Formula; System; Method; Remark; log10 γ (reaction probability per gas-phase collision with the surface, no blocking by the layer, 300 °C)
reaction RuCp2* → Ru(Cp)* + (Cp)* on Ru(10-15) precovered with 8.9 O per nm²; 1.69 nm² cell; harmonic transition-state theory on r2SCAN+rVV10//rev-vdW-DF2; "the same calculation in rev-vdW-DF2 missed its lab check on clean surfaces' barriers; the layer has a lower arrangement that the search missed; the layer rearranges into a higher form than its reference, and a lower one may exist; the search may have missed a lower arrangement of the layer; may be too fast, as any rise to the separated fragments isn't counted"; 0.0
CH₃OH* → CH₃* + OH* on CH₂CHCHCH₂-precovered Mo(110) (1.8 CH₂CHCHCH₂/nm²); 1.12 nm² cell; harmonic transition-state theory on RPBE//rev-vdW-DF2; "the layer has a lower arrangement that the search missed; any barrier to entering the layer is left out"; -10.4
the reaction (CH3)2NNH2* → N(CH3)2* + NH2* on Ir(111) precovered with 3.1 acac per nm²; 1.61 nm² cell, acac: acetylacetonate; harmonic transition-state theory on optB88-vdW//rev-vdW-DF2; "the same calculation in rev-vdW-DF2 missed its lab check on clean surfaces' barriers; the layer has a lower arrangement that the search missed; the layer rearranges into a higher form than its reference, and a lower one may exist; the search may have missed a lower arrangement of the layer; any barrier to entering the layer is left out; may be too fast, as any rise to the separated fragments isn't counted"; -4.8
reaction RhCp(CO)2* → Rh(cyclo[CCHCHCHCH])(CO)2* + H* on Rh(211) precovered with 7.9 NH per nm²; 1.78 nm² cell; harmonic transition-state theory on RPBE//rev-vdW-DF2; "the barrier may be too low, as DFT didn't follow the whole path; DFT didn't follow the whole path; the saddle is mainly another motion than the bond's breaking; may be too fast, as any rise to the separated fragments isn't counted"; -11.0